Simulation summary

* lead sulfide PbS (Cmcm, orthorhombic), pressure: 6 GPa: rev-vdW-DF2 electron band mass 0.14 m_0 [experiment: PbS (halite, Fm-3m) at ambient pressure: electron mass 0.16 m_e (density-of-states)]
* GeS<sub>2</sub> (Ibam, orthorhombic): DFT-r2SCAN electron band mass 0.62 m_0
* C12H24N2Se2 (P-1): TASK electron band mass 3.39 m_0
* Cu<sub>2</sub>CaSiS<sub>3</sub>Se (Cm, monoclinic): DFT-PBEsol electron band mass 0.28 m_0
* C12H8AgN5O3 (C2): rVV10 electron band mass 2.65 m_0
* CuC<sub>2</sub>N<sub>3</sub> (Cmcm, orthorhombic), +3.6% [001]/[100] shear strain: mTASK electron band mass 0.39 m_0
* barium tin oxide Ba<sub>3</sub>SnO<sub>4</sub> (Amm2, orthorhombic): DFT-PBEsol (remark: doubtful: two programs disagree under PBEsol) electron band mass 1.05 m_0
* zirconium ruthenium iron germanide ZrRuFeGe (F-43m, cubic): DFT-r2SCAN (remark: doubtful) electron band mass 0.79 m_0